Computed values

Calculations on Sc₂RhGa (space group P4/mmm) with r2SCAN yield an occupation n_3d per Sc atom of 1.8, an EF-referenced center of mass of the occupied Sc 3d partial DOS of -2.19 eV, an occupation n_4d per Rh atom of 8.4, an EF-referenced center of mass of the occupied Rh 4d partial DOS of -2.67 eV, an occupation n_4s per Ga atom of 1.2 and an EF-referenced center of mass of the occupied Ga 4s partial DOS of -6.81 eV.

Calculations on Ca5Ag2Bi5 (space group C2/m) with r²SCAN+rVV10 yield an average volume per atom of 29.2 Å³ per atom.

With r2SCAN, we obtain for Y₂Rh₂Al (space group Immm) a CIE L* of 74, a CIELAB a* of 6, a b* value of 1 and a colour coordinate C* (CIELAB) of 6.

Calculations on KCaAsI₆ (space group P312) with r²SCAN+rVV10 yield an energy offset between the first and second valence bands of 0.00 eV.